Computed values

formula & case & theory & average ruthenium–boron bond length [angstrom] & average ruthenium–carbon bond length [angstrom] & shortest intermolecular nitrogen–hydrogen contact distance [angstrom] & shortest intermolecular carbon–hydrogen contact distance [angstrom] & shortest intermolecular H···H distance [angstrom] \\
\hline
solid Ru(C5Me5)(C6H5BN) (C6H5BN has SMILES N#CB1C=CC=C[CH-]1) & molecular solid, space group: P21/c, formula units per primitive cell: 4 & rev-vdW-DF2 & 2.302 & 2.209 & 2.37 & 2.67 & 2.27 \\